Computed values

At the PBE0-D3(BJ) on r2SCAN+rVV10 geometries level, the reaction Ge-Se + H2O → Ge-OH + H-Se of one molecule with one Ge-Se bond in amorphous GeSe2 network (at one 2.4 Å bond picked for a low product, with the attacked Ge bonded to 4 Se, and the leaving Se to 1 Se and 1 Ge at an angle of 108° to the bond) (remark: a learned potential made the glass; a higher saddle may lie on the way) shows a calculated Γ-point band gap of the cell at the transition state of 2.00 eV. According to PBE0-D3(BJ) on r2SCAN+rVV10 geometries, the reaction Si-Si + H2 → Si-H + H-Si of one molecule with one Si-Si bond in silicon-rich hydrogenated amorphous silicon nitride (SiN:H) with 13% H (modelled as Si52N56H16) (at one 2.37 Å bond picked as typical, with the attacked Si bonded to 1 H, 2 N and 1 Si, and the leaving Si to 2 N and 2 Si at angles of 105°, 115° and 124° to the bond) (remark: the glass is a bond-switching model; the highest of 2 saddles; a higher saddle may lie on the way) has a calculated Γ-point band gap of the cell at the transition state of 3.25 eV. According to PBE0-D3(BJ) on r2SCAN+rVV10 geometries, the reaction Nb-O + H2 → Nb-H + H-O of one molecule with one Nb-O bond in amorphous Nb2O5 (at one 1.86 Å bond picked as typical, with the attacked Nb bonded to 6 O, and the leaving O to 2 Nb at an angle of 145° to the bond) (remark: a learned potential made the glass) has a calculated band gap E_g at Γ of the pristine host (no molecule present) of 5.09 eV and a calculated cell bandgap at the Γ point with the molecule adjacent, prior to reaction of 5.10 eV. At the r2SCAN+rVV10 level, the reaction Y-O + HCl → Y-Cl + H-O of one molecule with one Y-O bond in amorphous Y2O3 (at one 2.23 Å bond picked as typical, with the attacked Y bonded to 6 O, and the leaving O to 4 Y at angles of 104°, 110° and 115° to the bond) (remark: a learned potential made the glass) shows a calculated band gap E_g at Γ of the pristine host (no molecule present) of 4.17 eV. At the r2SCAN+rVV10 level, the reaction Si-O + H2 → Si-H + H-O of one molecule with one Si-O bond in non-crystalline SiOₓ of composition x = 1.5 (Si44O66 cell) (at one 1.66 Å bond picked for a low transition state, with the attacked Si bonded to 3 O and 1 Si, and the leaving O to 2 Si at an angle of 121° to the bond) (remark: the glass is a bond-switching model) shows a calculated band gap E_g at Γ of the pristine host (no molecule present) of 3.04 eV, a calculated cell bandgap at the Γ point with the molecule adjacent, prior to reaction of 3.04 eV, a calculated Γ-point band gap of the cell at the transition state of 2.75 eV and a calculated supercell band gap at Γ in the product state of 2.64 eV. At the PBE0-D3(BJ) on r2SCAN+rVV10 geometries level, the reaction Si-C + H2S → Si-SH + H-C of one molecule with one Si-C bond in SiOCN glass (H atomic fraction 11%, model stoichiometry Si40O40N18C10H14) (at one 2.03 Å bond picked for a low transition state, with the attacked Si bonded to 1 O, 1 N and 2 C, and the leaving C to 4 Si at angles of 99°, 115° and 116° to the bond) (remark: the glass is a bond-switching model; the highest of 2 saddles) shows a calculated Γ-point band gap of the cell at the transition state of 4.16 eV. At the PBE0-D3(BJ) on r2SCAN+rVV10 geometries level, the reaction In-O + CH3OH → In-OCH3 + H-O of one molecule with one In-O bond in amorphous In2O3 network (at one 2.12 Å bond picked for a low product, with the attacked In bonded to 6 O, and the leaving O to 4 In at angles of 94°, 94° and 115° to the bond) (remark: a learned potential made the glass; the molecule splits at another bond first; the attacked bond doesn't fully break) shows a calculated supercell band gap at Γ in the product state of 2.93 eV. At the PBE0-D3(BJ) on r2SCAN+rVV10 geometries level, the reaction Hf-O + HBr → Hf-Br + H-O of one molecule with one Hf-O bond in amorphous Hf2Si2O5N2 network (at one 2.24 Å bond picked for a low product, with the attacked Hf bonded to 6 O, and the leaving O to 1 Si and 2 Hf at angles of 98° and 142° to the bond) (remark: a learned potential made the glass; the molecule splits at another bond first) shows a calculated supercell band gap at Γ in the product state of 5.10 eV. According to PBE0-D3(BJ) on r2SCAN+rVV10 geometries, the reaction Ge-Ge + HCl → Ge-Cl + H-Ge of one molecule with one Ge-Ge bond in amorphous GeSe network (at one 2.58 Å bond picked for a low transition state, with the attacked Ge bonded to 3 Se and 1 Ge, and the leaving Ge to 1 Se and 2 Ge at angles of 93° and 97° to the bond) (remark: a learned potential made the glass) has a calculated band gap E_g at Γ of the pristine host (no molecule present) of 1.97 eV and a calculated cell bandgap at the Γ point with the molecule adjacent, prior to reaction of 1.97 eV. According to PBE0-D3(BJ) on r2SCAN+rVV10 geometries, the reaction Si-O + HCl → Si-Cl + H-O of one molecule with one Si-O bond in amorphous La2Si2O7 network (at one 1.63 Å bond picked for a low product, with the attacked Si bonded to 4 O, and the leaving O to 1 Si and 3 La at angles of 86°, 89° and 155° to the bond) (remark: a learned potential made the glass; the molecule falls apart with no barrier) has a calculated supercell band gap at Γ in the product state of 6.83 eV. At the PBE0-D3(BJ) on r2SCAN+rVV10 geometries level, the reaction Ta-N + CH3OH → Ta-OCH3 + H-N of one molecule with one Ta-N bond in amorphous Ta3N5 network (at one 1.98 Å bond picked for a low transition state, with the attacked Ta bonded to 5 N, and the leaving N to 3 Ta at angles of 95° and 159° to the bond) (remark: a learned potential made the glass; the attacked bond doesn't fully break) shows a calculated Γ-point band gap of the cell at the transition state of 2.95 eV and a calculated supercell band gap at Γ in the product state of 2.96 eV. According to PBE0-D3(BJ) on r2SCAN+rVV10 geometries, the reaction Ge-S + HCl → Ge-Cl + H-S of one molecule with one Ge-S bond in amorphous GeS2 network (at one 2.27 Å bond picked as typical, with the attacked Ge bonded to 4 S, and the leaving S to 2 Ge at an angle of 82° to the bond) (remark: a learned potential made the glass; a higher saddle may lie on the way) has a calculated Γ-point band gap of the cell at the transition state of 3.07 eV.